First-principles data

compound; space group; case; expt.; theory; result
Lu4Zr3O12; P-1; -; -; r²SCAN; "elastic constant (C11) 283 GPa; elastic constant (C12) 143 GPa; elastic constant (C13) 135 GPa; elastic constant (C22) 308 GPa; elastic constant (C23) 118 GPa; elastic constant (C33) 228 GPa"
ScTiSnC; P-3m1; -; -; r²SCAN; "reflectance (450 nm) 44 %; reflectance (550 nm) 52 %; reflectance (633 nm) 52 %; reflectance (650 nm) 54 %"
Sr2RuGa2; C2/m; -; -; r²SCAN; "mean Bader charge (Sr) 1.28 e; mean Bader charge (Ru) -1.11 e; mean Bader charge (Ga) -0.73 e"
Sr2HfSnO6; Fm-3m; -; -; r²SCAN; formation energy -3.05 eV/atom
ZrTa3C4; Pm-3m; -; -; r²SCAN; "reflectance (450 nm) 26 %; reflectance (550 nm) 37 %; reflectance (633 nm) 58 %; reflectance (650 nm) 62 %"
manganese sulfate; Pmn2_1; -; MnSO4 (α, Cmcm): density = 3.46 g/cm³ (X-ray density, from lattice constants); r2SCAN+U; "energy above hull 11 meV/atom; density 3.61 g/cm³"
Zr5Ir; C2/m; 193Ir Mössbauer spectroscopy; -; r²SCAN; isomer shift against Ir metal (Ir) 1.75 mm/s
CsTlI4; P2_1/c; -; -; r2SCAN+rVV10; theoretical band gap 1.39 eV
Zr4CoN2; Cmcm; -; -; r²SCAN; resistivity times mean free path along worst axis 70.8 ×10⁻¹⁶ Ω m²
C8H16CuN8Pt; P-1; -; -; r2SCAN+rVV10; "sizes of spin moments (with spin-orbit coupling, Cu) 0.64 μB; net spin moment (with spin-orbit coupling) 1.00 μB per formula unit"
CsRb2K2ReO6; C2/m; -; -; r²SCAN; "field gradient Vzz (Re) 2.25 ×10²¹ V/m²; field gradient's asymmetry (Re) 0.63; quadrupole coupling size (Re) 105 MHz; highest NQR line (Re) 29.7 MHz"
RbCd2F6; P-31m; -; -; r²SCAN; magnetic moment 0.11 μB/atom
Sc4Zn3In; R-3m; -; -; r²SCAN; "interband ε2 (3 eV) 13; interband ε2 (5 eV) 7.4"
Ni9O10; P-1; -; -; r2SCAN+U shifted to the HSE06 gap; "refractive index at 589 nm (at 13° from c) 2.47; refractive index at 589 nm (at 21° from a) 2.98; refractive index at 589 nm (at 34° from b) 3.28"
Cs2YbCuCl6; Fm-3m; -; -; r2SCAN+rVV10; theoretical band gap 0.00 eV
CsCN5; P21/c; -; -; r2SCAN shifted to the HSE06 gap; "refractive index at 589 nm (at 18° from c) 1.72; refractive index at 589 nm (along b) 1.92; refractive index at 589 nm (at 22° from a) 1.93"
Y2Ru4Ge3P; P4mm; -; -; r²SCAN; resistivity times mean free path along worst axis 18.3 ×10⁻¹⁶ Ω m²
cesium tetrachlorocobaltate; Pnma; -; refractive index = 1.579 (middle principal value); r2SCAN+U+rVV10 shifted to the HSE06 gap; "refractive index at long wavelengths 1.66; electronic permittivity 2.75; refractive index at 589 nm 1.68; birefringence at long wavelengths 0.011; birefringence at 589 nm 0.012; Abbe number 43"
Pd7Ge2Te; I4/mmm; -; -; r²SCAN; "states at the Fermi level per eV per atom of its element (Pd 4d) 0.21; states at the Fermi level per eV per atom of its element (Ge 4s) 0.069; states at the Fermi level per eV per atom of its element (Ge 4p) 0.28; states at the Fermi level per eV per atom of its element (Te 5s) 0.10; states at the Fermi level per eV per atom of its element (Te 5p) 0.54"
Y3Pt9GaB2; P-3m1; -; -; r²SCAN; "interband ε2 (3 eV) 13; interband ε2 (5 eV) 7.8"
Zr3RhZn2; P4/mmm; -; -; r²SCAN; "electrons per atom (filled shells, Zr 4d) 3.3; band centre from the Fermi level (filled shells, Zr 4d) -2.19 eV; electrons per atom (filled shells, Rh 4d) 8.3; band centre from the Fermi level (filled shells, Rh 4d) -3.20 eV; electrons per atom (filled shells, Zn 3d) 9.9; band centre from the Fermi level (filled shells, Zn 3d) -7.45 eV"
C2H5Li2NO6S; Pna2_1; -; -; r2SCAN+rVV10; "nearest neighbours (N–H) 1.03 Å; nearest neighbours (C–H) 1.09 Å; nearest neighbours (C–O) 1.25 Å; nearest neighbours (O–S) 1.47 Å; nearest neighbours (Li–O) 1.86 Å"
K2CaP2O7; P2_1/c; -; -; r²SCAN; electron effective mass 0.55 m_e
CaAu10Sn; Pmmm; -; -; r²SCAN; states at the Fermi level 0.38 per eV per atom